{"compound": "amorphous InGaZnO₄ (a-InGaZnO₄)", "system": "Ga atom (bonded to 5 O at 1.82 to 2.04 Å), undefected host, quenched structure no. 5", "method": "HSE06 on r2SCAN geometries", "remark": "such values missed their lab check; a learned potential made the glass; the sign means little, as η is near 1", "quadrupole coupling C_Q of ⁷¹Ga [MHz]": -9.3}
{"compound": "amorphous In-Ga-Zn-O (In:Ga:Zn = 1:3:2)", "system": "Ga atom (bonded to 4 O; 3.58 Å from the defect) at interstitial H (charge +1; as a hydroxyl; nearest metals Ga at 2.5 Å, Zn at 2.7 Å, In at 2.8 Å, Ga at 3.4 Å and Ga at 3.4 Å)", "method": "r²SCAN", "remark": "such values missed their lab check; a learned potential made the glass", "quadrupole coupling C_Q of ⁷¹Ga [MHz]": 20.6, "field-gradient asymmetry η": 0.42}